DFT results

## Zn2HfTiN4 (space group Pmn2_1, orthorhombic)
r2SCAN results
high-frequency dielectric constant ε∞ (r2SCAN): 6.63